Computed values

Formula	System	Functional	Remark	Result
amorphous InGaZnO4	O atom (bonded to 2 In and 2 Ga; 2.67 Å from the defect) at an O vacancy holding one H (charge -1; as H on metal; the missing O was bonded to 1 In, 1 Ga and 1 Zn; nearest metals In at 1.9 Å, Ga at 2.1 Å, Zn at 2.1 Å, Ga at 2.8 Å and Ga at 3.2 Å)	DFT-r2SCAN	not checked against measurements; a learned potential made the glass; it may ionize in a larger cell; metals trap two of the electrons, and in HSE06 such forms are almost never as stable as charge +1; without the cell's charged background, about 0.2 eV higher per unit of positive charge; with the core hole its sign may differ	initial-state O 1s binding-energy shift (relative to its element's mean in the defect-free film) 0.60 eV; initial-state O 1s binding-energy shift (relative to the same atom without the defect) 0.10 eV
amorphous SiO$_{2}$ with 4.1 OH/nm²	reaction [C4H9O3P]H* + Ru(EtCp)(dmpd) → [C4H9O3P]Ru(EtCp)* + Hdmpd (Ru(EtCp)(dmpd) = (2,4-dimethylpentadienyl)(ethylcyclopentadienyl)ruthenium) at a full inhibitor layer of butylphosphonic acid (bound by BuPO3H2 + OH* → PC4H10O3* + H2O; 3.4 per nm²), less one molecule per cell,, supercell area 1.45 nm², p$_{gas}$ = 10 Pa	transition-state theory on r²SCAN+rVV10	not checked against measurements; from a constrained structure, not a true saddle; one patch of a glass that a learned potential made; the slab has a lower form; with estimated vibrations	log10 of the net rate per site in s⁻¹, ignoring competing reactions (150 °C) -2.3; log10 of the net rate per site in s⁻¹, ignoring competing reactions (250 °C) -2.4; log10 of the net rate per site in s⁻¹, ignoring competing reactions (350 °C) -1.9